First-principles data

crystal, space group, system, theory, remark, result
Hg3Mg5S7Se, #156, "+2% (0001) biaxial strain, out-of-plane dimension fixed", DFT-LDA, -, electron effective mass m* 0.13 m_e
PdNiGe, P4/nmm, -, vdW-DF2, -, E_f -0.3 eV/atom
Rb2K2HgP2, #166, -, BEEF-vdW, -, Debye temperature from elastic wave velocities 154.0 K
Ge4Si5C3, #8, -, r2SCAN meta-GGA, -, density of electronic states g(E) within roughly 0.4 eV on either side of the Fermi level 0.258 states/eV per atom
Ni2MnSb, #131, -, PET-OMat-S (machine-learned potential), -, polycrystalline transverse sound velocity 1.883 km s⁻¹; Debye temperature from elastic wave velocities 260.4 K
Ru2Te3, R-3, -, SevenNet-0 (machine-learned potential), -, volume 23 Å³ per atom
Pt2NiAg3, #12, -, r²SCAN+rVV10, -, E_f 0.0 eV/atom
Fe3Co4Ni5, #25, -, DFT (PBEsol), -, density of electronic states g(E) within roughly 0.4 eV on either side of the Fermi level 0.916 states/eV per atom; spin polarization around the Fermi energy -40.88 %; largest on-site spin moment 2.687 μ_B
PdNi2AgIn2, #65, -, LAK, doubtful: it includes the strain energy of another functional's geometry, E_f 0.0 eV/atom
RuAuCd2In2, #123, -, HSE12s, -, theoretical Eg 0.0 eV
Mo3Ru4Ti, #139, -, PET-OMat-S (machine-learned potential), -, shear modulus (VRH average) 52.81 GPa; VRH Young's modulus 147.7 GPa; C11 295.4 GPa; C12 195.1 GPa; C13 233.7 GPa; C33 276.7 GPa
V2Mn2FeAl, #63, -, PET-OMat-S (machine-learned potential), -, bulk modulus K 164 GPa